First-principles data

formula	symmetry	functional	bulk modulus [GPa]
Ru3Np2Si	#166	r²SCAN	160
NiSb2O6	P42/mnm	r²SCAN	203
FeCr3As4	#10	r²SCAN	100
Pd2PrSi2	#139	r²SCAN	134